SiH₄* → SiH₃* + H* on Mo(321) precovered with 10.8 F/nm², surface cell area 1.11 nm²; rev-vdW-DF2 (remark: this method missed its lab check on clean surfaces' barriers; the saddle has no imaginary mode on a rigid slab; the layer rearranges into a higher form than its reference, and a lower one may exist); ETS relative to the gas-phase reactant -0.65 eV
dissociation of adsorbed RhCl(CO)₂ into adsorbed Rh(CO)₂ and Cl on C₂H₅-precovered Rh(111) (5.0 C₂H₅ per nm²), surface cell area 1.01 nm²; rev-vdW-DF2 (remark: this method missed its lab check on clean surfaces' barriers); ETS relative to the gas-phase reactant -2.20 eV; ΔΔE_TS (covered − clean, each vs. gas phase) 1.14 eV
the reaction BH2OC(CF3)(CHC(CF3)(O))* → BHOC(CF3)(CHC(CF3)(O))* + H* on Ir(100); RPBE//rev-vdW-DF2; ETS relative to the gas-phase reactant 0.48 eV
the reaction Ru(cymene)(chd)* → Ru(cyclo[C(CH(CH2)(CH3))CHCHC(CH3)CHCH])(chd)* + H* on Ru(10-15) precovered with 0.6 cymene per nm², 1.69 nm² cell, chd: 1,3-cyclohexadiene, cymene: p-cymene; optB88-vdW//rev-vdW-DF2 (remark: the same calculation in rev-vdW-DF2 missed its lab check on clean surfaces' barriers; the search may have missed a lower arrangement of the layer); ETS relative to the gas-phase reactant -4.35 eV; ΔΔE_TS (covered − clean, each vs. gas phase) 0.36 eV
reaction Ni(CH2CHCH2)(Cp)* → Ni(CH2CHCH2)* + (Cp)* on Al/Ni-terminated NiAl(110) precovered with 4.3 C2H5 per nm², surface cell area 0.94 nm²; RPBE//rev-vdW-DF2 (remark: the layer rearranges into a higher form than its reference, and a lower one may exist; a lower path, on which other bonds change too, may exist; a lower path may have been missed; only an estimate, as no saddle converged); ETS relative to the gas-phase reactant 4.83 eV